{"compound": "interstitial O near the interface of Al2O3 on cation-terminated In0.5Ga0.5As(001)", "system": "0.7 Å into the In0.5Ga0.5As from interface 2, the lower cation-terminated (001) face of In0.5Ga0.5As against Al2O3, bonded to 1 Al + 1 Ga + 1 In at charge 0, bonded to 1 Al + 1 Ga at charge -2", "method": "HSE06", "remark": "one site in one model; shallow levels aren't counted; the defect moves or rebonds away from this site", "defect charge q stable over the whole In0.5Ga0.5As bandgap [e]": 0.00}